Computed values

In3GaP4 (P-43m), (100) surface, ending in half a plane of In over 2 P, from the bulk band edges by r2SCAN => VBM depth below vacuum 4.8 eV
Lu<sub>3</sub>Al<sub>5</sub>O<sub>12</sub> (lutetium aluminium garnet) (Ia-3d, #230), (100) surface, a half layer of LuAl termination above 2 O, from the bulk band edges by r2SCAN => VBM depth below vacuum 6.9 eV
NaSrBO3 (P21/c), (001) surface, ending in Na over O, from the bulk band edges by r2SCAN => VBM depth below vacuum 3.9 eV
SrVF<sub>5</sub>(010) surface (P2<sub>1</sub>/c, #14), a half layer of F termination above F, from the bulk band edges by r2SCAN+U => VBM depth below vacuum 6.1 eV